[HSE06] H_O in the TiN(001)/m-HfO2(010)/TiN(001) stack with 3.7 excess O per nm², mixed Hf/Ti site (2 Hf, 1 Ti), 2.0 Å from the electrode's outermost plane at interface 1, 9.4×10¹³ cm⁻² (remark: one site in one model): number of Bader electrons that the electrode gains from the defect = 0.57, Bader charge of the H atom = -0.66 e
[LAK] N-for-O substitution in the Ru(0001)/a-SiO2/Ru(0001) stack (excess O: 1.1 nm⁻²), in a-SiO2, 6.9 Å from the outermost atomic plane of the electrode at interface 1, coordinated by 2 Si, 10.5×10¹³ cm⁻² (remark: one site in one model; a level is partly filled, so the charge isn't a whole one): number of Bader electrons that the electrode gains from the defect = -0.40, Bader charge of the N atom = -2.17 e
[LAK] F_O substitutional defect in an Pt(111)/amorphous HfO2/Pt(111) metal-insulator-metal stack, in a-HfO2, 9.0 Å from the outermost atomic plane of the electrode at interface 1, coordinated by 4 Hf, 9.9×10¹³ cm⁻² (remark: one site in one model; run without spin): number of Bader electrons that the electrode gains from the defect = 0.48, Bader charge of the F atom = -0.83 e
[r²SCAN] interstitial H in a stack of a-Al2O3 between W(110) electrodes, O-enriched by 6.2 per nm², 1.2 Å from the outermost atomic plane of the electrode at interface 1, 8.8×10¹³ cm⁻² (remark: one site in one model): number of Bader electrons that the electrode gains from the defect = -0.42, length of the H atom's shortest bond, to W = 1.86 Å, Bader charge of the H atom = -0.46 e
[HSE06] interstitial oxygen in a stack of amorphous Al2O3 sandwiched between TiN(001) electrodes with 5.2 more O atoms per nm², 1.7 Å from the outermost atomic plane of the electrode at interface 1, 8.6×10¹³ cm⁻² (remark: one site in one model; the defect moves or rebonds away from this site; includes another atom's leaving its site): number of Bader electrons that the electrode gains from the defect = -1.55, Bader charge of the O atom = -1.32 e
[HSE06] Cl-on-O substitution in a metal-insulator-metal stack (monoclinic HfO2(010), W(110) electrodes, 5.6 added O/nm²), mixed Hf/W site (2 Hf, 2 W), 2.1 Å from the electrode's outermost plane at interface 1, 9.4×10¹³ cm⁻² (remark: one site in one model; the defect moves or rebonds away from this site; includes another atom's leaving its site): number of Bader electrons that the electrode gains from the defect = 0.53, Bader charge of the Cl atom = -0.75 e
[LAK] N_O substitution in the TaN(001)/amorphous HfO2/TaN(001) sandwich, in a-HfO2, 8.2 Å from the outermost atomic plane of the electrode at interface 1, coordinated by 3 Hf, 8.0×10¹³ cm⁻² (remark: one site in one model): number of Bader electrons that the electrode gains from the defect = -0.06, Bader charge of the N atom = -1.69 e
[r²SCAN] O-site vacancy in a stack of orthorhombic Hf0.5Zr0.5O2 between two TiN(111) contacts with O added at an areal density of 5.6 nm⁻², in Hf0.5Zr0.5O2 (orthorhombic), d = 6.7 Å from the outer electrode plane at interface 2, bonded neighbors 2 Hf + 2 Zr, 6.3x10^13 cm^-2 (remark: one site in one model): number of Bader electrons that the electrode gains from the defect = 0.01, shortest distance across the vacancy, Hf-Zr = 3.36 Å
[PBEsol] V_O in a stack of (010) m-ZrO2 between (001) TiN electrodes, mixed Ti/Zr site (1 Ti, 2 Zr), 2.0 Å from the electrode's outermost plane at interface 2, 9.2×10¹³ cm⁻² (remark: one site in one model): number of Bader electrons that the electrode gains from the defect = 0.53
[r²SCAN] Al on Hf's site in a stack of amorphous HfO2 and amorphous SiO2 between TiN(001) electrodes with 1.7 more O per nm², z = 2.4 Å from the electrode's outer plane, interface 1 (with amorphous HfO2), 1 N + 6 O coordination, 8.6×10¹³ cm⁻² (remark: one site in one model): number of Bader electrons that the electrode gains from the defect = -0.38, length of the Al atom's shortest bond, to O = 1.83 Å, Bader charge of the Al atom = 2.58 e
[PBEsol] N_O in the Mo(110)/m-HfO2(010)/Mo(110) stack, mixed Hf/Mo site (2 Hf, 2 Mo), 1.4 Å from the electrode's outermost plane at interface 1, 9.4×10¹³ cm⁻² (remark: one site in one model): number of Bader electrons that the electrode gains from the defect = -0.23, Bader charge of the N atom = -1.52 e
[LAK] La on Hf's site in a stack of monoclinic HfO2(001) between Ti3AlC(001) electrodes, 2.8 Å from the electrode's outer plane at interface 1, at a site bonded to 6 O, 7.5×10¹³ per cm² (remark: one site in one model): number of Bader electrons that the electrode gains from the defect = -0.07, Bader charge of the La atom = 2.09 e
[HSE06] interstitial O in a stack with an a-Al2O3 dielectric and Mo(110) top and bottom electrodes, site 3.8 Å from the electrode's outer plane (interface 1, in a-Al2O3), 8.9×10¹³ /cm² (remark: one site in one model; includes another atom's leaving its site): number of Bader electrons that the electrode gains from the defect = -1.38, length of the O atom's shortest bond, to Al = 1.75 Å, Bader charge of the O atom = -1.73 e
[r²SCAN] Al site occupied by Ta in a stack of amorphous Al2O3 between two TaN(001) contacts with an extra 4.8 O per nm², at interface 1, 2.4 Å from the electrode's outer plane, bonded to 4 O, 8.0×10¹³ per cm² (remark: one site in one model): number of Bader electrons that the electrode gains from the defect = 0.93, length of the Ta atom's shortest bond, to O = 1.86 Å, Bader charge of the Ta atom = 2.92 e